According to LDA, AuCuIn₂Bi₄ (P3m1) (remark: doubtful: it includes the strain energy of another functional's geometry) has an E_form of 0.1 eV atom⁻¹. At the PET-MAD-S 1.6 (machine-learned potential) level, LaAg2AlPb (I4mm) (I4mm order with 100% unlike pairs) shows an E_form of -0.4 eV atom⁻¹. According to HSE06, Ir₅Co₇ (P3m1) (remark: not the ground state; doubtful: it includes the strain energy of another functional's geometry) has an E_form of 0.0 eV atom⁻¹. According to r²SCAN, LiCdInTe₂Se (P1) (P1 ordering, 56% unlike pairs) has an E_form of -0.8 eV atom⁻¹. At the r²SCAN level, Mg₂GeSiO₆ (Cc) shows an E_form of -2.7 eV atom⁻¹. At the PET-OMat-S (machine-learned potential) level, ScCrMo4 (C2/m) shows an E_form of 0.1 eV atom⁻¹. According to r²SCAN, PtZn₇ (Fm3̄m) has an E_form of -0.2 eV atom⁻¹. According to SevenNet-l3i5 (machine-learned potential), SrSi4O9 (P-6c2) has an E_form of -2.8 eV atom⁻¹. At the HSE06 level, Pd₂AgCu₃ (P4/mmm) shows an E_form of -0.2 eV atom⁻¹. At the PET-OMat-S (machine-learned potential) level, Ta₃Nb₂WC₆ (P3m1) shows an E_form of -0.5 eV atom⁻¹. According to WC, Al₂SnS (I4̄2d) has an E_form of -0.3 eV atom⁻¹. At the PET-OMat-S (machine-learned potential) level, CaMgMnGa₂ (P4/mmm) shows an E_form of -0.1 eV atom⁻¹. According to MACE-MPA-0 (machine-learned potential), ZrRuCoIn (F-43m) has an E_form of -0.3 eV atom⁻¹. At the HSE06 level, Ru₄PtNi (Pm) (remark: doubtful: it includes the strain energy of another functional's geometry) shows an E_form of 0.1 eV atom⁻¹. At the SevenNet-l3i5 (machine-learned potential) level, TlBr₂I (P6₃/mmc) shows an E_form of -0.6 eV atom⁻¹. According to PET-OMat-S (machine-learned potential), Fe₈Co₃Pt₂Ni₃ (Amm2) has an E_form of -0.1 eV atom⁻¹. At the rev-vdW-DF2 level, HfNbSe₂Te₂ (C2/m) shows an E_form of -0.8 eV atom⁻¹. At the HSE06 level, Mg₃Rh₄Ga (P4/mmm) shows an E_form of -0.7 eV atom⁻¹. At the LDA level, Ag₂Se₃ (Immm) shows an E_form of 0.1 eV atom⁻¹. At the MS-B86bl level, infinite-layer SrCuO2 (P4/mmm) shows an E_form of -1.6 eV atom⁻¹. At the HSE06 level, Cu3IrZn8 (Pm-3m) shows an E_form of 0.1 eV atom⁻¹. According to PET-MAD-S 1.6+D3(BJ) (machine-learned potential), SnH₂F₂ (C2/c) (remark: doubtful: it relaxed to a cell whose proportions differ from the given one's by over 8%) has an E_form of -1.2 eV atom⁻¹. According to LDA, WFe₅ (P6̄2m) (remark: doubtful: it includes the strain energy of another functional's geometry) has an E_form of 0.0 eV atom⁻¹. According to HSE06, LaSb2O4Cl (P4/mmm) (remark: doubtful: it includes the strain energy of another functional's geometry) has an E_form of -2.0 eV atom⁻¹.